DFT results

PET-MAD-S 1.6 (machine-learned potential) predicts that rock-salt lead sulfide (orthorhombic Pmmn starting cell) has a polycrystalline shear modulus in the Voigt-Reuss-Hill approximation of 27.50 GPa, a Hill Young's modulus EH of 70.96 GPa, a relative energy (rocksalt phase = 0) of -0.08 meV atom⁻¹, a Voigt-Reuss-Hill Poisson ratio ν_VRH of 0.290, a polycrystalline P-wave velocity of 3.542 km/s and a vt (polycrystal) of 1.926 km/s. Measurements on it find a shear modulus of 31.9 GPa (galena, 298 K, Voigt-Reuss-Hill average), a Young's modulus of 84 GPa (cubic, polycrystal, 293 K), a Poisson's ratio of 0.27 (polycrystal, PECS sintered), a longitudinal speed of sound of 3450 m/s, or 3.45 km/s (300 K, ultrasonic pulse-echo) and a transverse speed of sound of 1900 m/s, or 1.9 km/s (300 K, ultrasonic pulse-echo).